DFT results

formula & space group & functional & result \\
\hline
H$_2$MnSe$_2$ & Fdd2, orthorhombic & r2SCAN+rVV10 & density 3.66 g cm⁻³; energy relative to competing phases 68 meV atom⁻¹; cohesive energy per atom 3.05 eV atom⁻¹ \\
F$_6$PdZn & P2$_1$/c, monoclinic & r2SCAN+rVV10 & shear modulus μ 21 GPa; Young's modulus 53 GPa \\
LaSbSc & I4/mmm, tetragonal & r2SCAN & magnetic moment 0.60 μB/atom \\
ThIrI & P4/nmm & r2SCAN+rVV10 & density 10.49 g cm⁻³; energy relative to competing phases 80 meV atom⁻¹; cohesive energy per atom 6.23 eV atom⁻¹; total density of states (TDOS) at E$_F$ 0.43 per eV per atom \\
Co$_3$O$_6$Sn & R3, rhombohedral & r2SCAN+U & ΔH$_f$ -1.36 eV atom⁻¹ \\
GeRhTh & Pnma, orthorhombic & r2SCAN & density 11.09 g cm⁻³; cohesive energy per atom 6.04 eV atom⁻¹; total density of states (TDOS) at E$_F$ 0.637 per eV per atom \\
Ag$_3$NbS$_4$ & I-42m, tetragonal & vdW-DF-cx & ΔH$_f$ -0.41 eV atom⁻¹ \\
CrO$_4$Sn & C2/m, monoclinic & DFT (HSE06) & HSE06 starting-point band gap for G0W0 1.93 eV \\
B$_{13}$H$_{16}$K$_3$ & R3, rhombohedral & r2SCAN & magnetic moment 0.00 μB/atom \\
MnOPb$_8$ & C2/m, monoclinic & r2SCAN & ΔH$_f$ -0.34 eV atom⁻¹ \\
Ca4FeO5 & C2/m & r2SCAN+U & volume per atom 13.0 Å³/atom \\
NaO$_4$Rb$_4$Y & I222, orthorhombic & r2SCAN & ΔH$_f$ -1.84 eV atom⁻¹ \\